Computed values

ordered Al₀.₂₅In₀.₅Ga₀.₂₅Te (I222); DFT-PBE (remark: doubtful: the cell and its end members may not have kept one structure); excess enthalpy over a mechanical mixture of I4̄2m In₃GaTe₄ and I4̄2m Al₃GaTe₄ 64.69 meV per atom
ordered Al₀.₅In₀.₂₅Ga₀.₂₅Te (I222); DFT (LDA) (remark: doubtful: it includes the strain energy of another functional's geometry); excess enthalpy over a mechanical mixture of I4̄2m In₃GaTe₄ and I4̄2m Al₃GaTe₄ -41.95 meV per atom